Simulation summary

Compound, Case, Theory, Remark, Result
gas-phase reaction Ga(iPr)Cl2 → GaHCl2 + propene, -, PBE0-D3(BJ), -, size of the imaginary frequency along the reaction coordinate at the transition state 866 cm⁻¹; breaking C-H bond length in the transition state 1.672 angstrom; breaking Ga-C bond length in the transition state 2.084 angstrom; internuclear distance of the partially formed Ga-H bond in the activated complex 1.667 angstrom
the gas-phase reaction SnH3(iBu) → SnH4 + Me2C=CH2, -, PBE0-D3(BJ), -, size of the imaginary frequency along the reaction coordinate at the transition state 999 cm⁻¹; breaking C-H bond length in the transition state 1.843 angstrom; breaking Sn-C bond length in the transition state 2.399 angstrom; internuclear distance of the partially formed Sn-H bond in the activated complex 1.929 angstrom
gas-phase reaction Si2Cl6 + NH3 → Si(SiCl3)Cl2(NH2) + HCl, -, PBE0-D3(BJ), -, size of the imaginary frequency along the reaction coordinate at the transition state 120 cm⁻¹; breaking N-H bond length in the transition state 1.171 angstrom; breaking Si-Cl bond length in the transition state 3.149 angstrom; internuclear distance of the partially formed Cl-H bond in the activated complex 1.663 angstrom; internuclear distance of the partially formed Si-N bond in the activated complex 1.812 angstrom
gas-phase reaction Hf(tBu)4 → HfH(tBu)3 + Me2C=CH2, -, PBE0-D3(BJ), -, size of the imaginary frequency along the reaction coordinate at the transition state 131 cm⁻¹; breaking C-H bond length in the transition state 1.921 angstrom; breaking Hf-C bond length in the transition state 2.787 angstrom; internuclear distance of the partially formed Hf-H bond in the activated complex 1.853 angstrom
gas-phase reaction GeH3Me → GeH2 + CH4, -, PBE0-D3(BJ), -, size of the imaginary frequency along the reaction coordinate at the transition state 1206 cm⁻¹; breaking Ge-H bond length in the transition state 1.540 angstrom; breaking Ge-C bond length in the transition state 2.308 angstrom; internuclear distance of the partially formed C-H bond in the activated complex 1.632 angstrom
gas-phase reaction TeBr2 + H2O → TeBr(OH) + HBr, -, PBE0-D3(BJ), -, size of the imaginary frequency along the reaction coordinate at the transition state 474 cm⁻¹; breaking O-H bond length in the transition state 1.353 angstrom; breaking Te-Br bond length in the transition state 3.122 angstrom; internuclear distance of the partially formed Br-H bond in the activated complex 1.590 angstrom; internuclear distance of the partially formed Te-O bond in the activated complex 2.036 angstrom
the gas-phase reaction Co(acac)(cod) + H2 → CoH(cod) + Hacac, "acac: acetylacetonato, cod: 1,5-cyclooctadiene", PBE0-D3(BJ), a ground state's spin is unsure, size of the imaginary frequency along the reaction coordinate at the transition state 341 cm⁻¹; H-H distance of the breaking bond at the TS 1.122 angstrom; breaking Co-O bond length in the transition state 3.150 angstrom; internuclear distance of the partially formed O-H bond in the activated complex 1.133 angstrom; internuclear distance of the partially formed Co-H bond in the activated complex 1.649 angstrom
gas-phase reaction Sb(OEt)3 → Sb(OH)(OEt)2 + C2H4, -, PBE0-D3(BJ), -, size of the imaginary frequency along the reaction coordinate at the transition state 1886 cm⁻¹; breaking C-H bond length in the transition state 1.357 angstrom; breaking O-C bond length in the transition state 1.942 angstrom; internuclear distance of the partially formed O-H bond in the activated complex 1.302 angstrom
the gas-phase reaction W(OMe)5 → WH(OMe)4 + HCHO, -, PBE0-D3(BJ), -, size of the imaginary frequency along the reaction coordinate at the transition state 867 cm⁻¹; breaking C-H bond length in the transition state 1.759 angstrom; breaking W-O bond length in the transition state 2.008 angstrom; internuclear distance of the partially formed W-H bond in the activated complex 1.812 angstrom
gas-phase reaction Ca(OEt)2 → Ca(OH)(OEt) + C2H4, -, PBE0-D3(BJ), -, size of the imaginary frequency along the reaction coordinate at the transition state 762 cm⁻¹; breaking C-H bond length in the transition state 1.701 angstrom; breaking O-C bond length in the transition state 1.545 angstrom; internuclear distance of the partially formed O-H bond in the activated complex 1.072 angstrom
gas-phase reaction Co(iPr-amd)3 + H2O → Co(OH)(iPr-amd)2 + HiPr-amd, "iPr-amd: N,N'-diisopropylacetamidinato", PBE0-D3(BJ), -, size of the imaginary frequency along the reaction coordinate at the transition state 134 cm⁻¹; breaking O-H bond length in the transition state 1.002 angstrom; breaking Co-N bond length in the transition state 2.850 angstrom; internuclear distance of the partially formed N-H bond in the activated complex 1.651 angstrom; internuclear distance of the partially formed Co-O bond in the activated complex 2.777 angstrom
gas-phase reaction Te(NEt2)2 + H2O → Te(NEt2)(OH) + HNEt2, -, PBE0-D3(BJ), -, size of the imaginary frequency along the reaction coordinate at the transition state 590 cm⁻¹; breaking O-H bond length in the transition state 1.363 angstrom; breaking Te-N bond length in the transition state 2.183 angstrom; internuclear distance of the partially formed N-H bond in the activated complex 1.156 angstrom; internuclear distance of the partially formed Te-O bond in the activated complex 2.418 angstrom
gas-phase reaction CrO2(OiPr)2 → CrO2H(OiPr) + Me2CO, -, PBE0-D3(BJ), -, size of the imaginary frequency along the reaction coordinate at the transition state 239 cm⁻¹; breaking C-H bond length in the transition state 1.903 angstrom; breaking Cr-O bond length in the transition state 2.151 angstrom; internuclear distance of the partially formed Cr-H bond in the activated complex 1.604 angstrom
gas-phase reaction Zn(OtBu)2 + H2O → Zn(OH)(OtBu) + tBuOH, -, PBE0-D3(BJ), -, size of the imaginary frequency along the reaction coordinate at the transition state 908 cm⁻¹; breaking O-H bond length in the transition state 1.207 angstrom; breaking Zn-O bond length in the transition state 1.951 angstrom; internuclear distance of the partially formed O-H bond in the activated complex 1.219 angstrom; internuclear distance of the partially formed Zn-O bond in the activated complex 1.983 angstrom
gas-phase reaction BCl2(NHMe) → BHCl2 + HN=CH2, -, PBE0-D3(BJ), -, size of the imaginary frequency along the reaction coordinate at the transition state 449 cm⁻¹; breaking C-H bond length in the transition state 1.895 angstrom; breaking B-N bond length in the transition state 1.634 angstrom; internuclear distance of the partially formed B-H bond in the activated complex 1.252 angstrom
gas-phase reaction MoO2Cl2 + HF → MoO2FCl + HCl, -, PBE0-D3(BJ), -, size of the imaginary frequency along the reaction coordinate at the transition state 501 cm⁻¹; breaking F-H bond length in the transition state 1.274 angstrom; breaking Mo-Cl bond length in the transition state 2.606 angstrom; internuclear distance of the partially formed Cl-H bond in the activated complex 1.442 angstrom; internuclear distance of the partially formed Mo-F bond in the activated complex 2.045 angstrom
the gas-phase reaction CH3NCHC(CH2)OH → CH2CCHNCH2 + H2O, -, PBE0-D3(BJ), -, "imaginary-mode wavenumber at the first-order saddle point, sign dropped 683 cm⁻¹; C-H bond length in the transition state (breaking bond) 1.716 angstrom; C-O bond length in the transition state (breaking bond) 1.65 angstrom; oxygen-hydrogen distance in the activated complex (bond being formed) 1.045 angstrom"
gas-phase reaction In(OEt)3 + NH3 → In(NH2)(OEt)2 + EtOH, -, PBE0-D3(BJ), -, size of the imaginary frequency along the reaction coordinate at the transition state 1081 cm⁻¹; breaking N-H bond length in the transition state 1.324 angstrom; breaking In-O bond length in the transition state 2.178 angstrom; internuclear distance of the partially formed O-H bond in the activated complex 1.196 angstrom; internuclear distance of the partially formed In-N bond in the activated complex 2.152 angstrom
gas-phase reaction CrCp2 + HF → CrCpF + CpH, -, PBE0-D3(BJ), a ground state's spin is unsure, size of the imaginary frequency along the reaction coordinate at the transition state 1034 cm⁻¹; breaking F-H bond length in the transition state 1.154 angstrom; breaking Cr-C bond length in the transition state 2.834 angstrom; internuclear distance of the partially formed C-H bond in the activated complex 1.397 angstrom; internuclear distance of the partially formed Cr-F bond in the activated complex 1.996 angstrom
gas-phase reaction B(iBu)3 → BH(iBu)2 + Me2C=CH2, -, ωB97M-V, -, size of the imaginary frequency along the reaction coordinate at the transition state 134 cm⁻¹; breaking C-H bond length in the transition state 1.914 angstrom; breaking B-C bond length in the transition state 1.855 angstrom; internuclear distance of the partially formed B-H bond in the activated complex 1.224 angstrom
gas-phase reaction PH2(NiPr2) → PH2(NHiPr) + propene, -, PBE0-D3(BJ), -, size of the imaginary frequency along the reaction coordinate at the transition state 1227 cm⁻¹; breaking C-H bond length in the transition state 1.656 angstrom; breaking N-C bond length in the transition state 1.701 angstrom; internuclear distance of the partially formed N-H bond in the activated complex 1.153 angstrom
the gas-phase reaction V(OiPr)4 + NH3 → V(NH2)(OiPr)3 + iPrOH, -, PBE0-D3(BJ), -, size of the imaginary frequency along the reaction coordinate at the transition state 969 cm⁻¹; breaking N-H bond length in the transition state 1.296 angstrom; breaking V-O bond length in the transition state 2.150 angstrom; internuclear distance of the partially formed O-H bond in the activated complex 1.170 angstrom; internuclear distance of the partially formed V-N bond in the activated complex 2.063 angstrom
gas-phase reaction Sn(NEt2)4 → Sn(NHEt)(NEt2)3 + C2H4, -, PBE0-D3(BJ), -, size of the imaginary frequency along the reaction coordinate at the transition state 1074 cm⁻¹; breaking C-H bond length in the transition state 1.690 angstrom; breaking N-C bond length in the transition state 1.551 angstrom; internuclear distance of the partially formed N-H bond in the activated complex 1.153 angstrom
gas-phase reaction Ge2H6 + HF → GeH3F + GeH4, -, PBE0-D3(BJ), -, size of the imaginary frequency along the reaction coordinate at the transition state 1008 cm⁻¹; breaking F-H bond length in the transition state 1.145 angstrom; Ge-Ge distance of the breaking bond at the TS 2.862 angstrom; internuclear distance of the partially formed Ge-H bond in the activated complex 1.862 angstrom; internuclear distance of the partially formed Ge-F bond in the activated complex 2.063 angstrom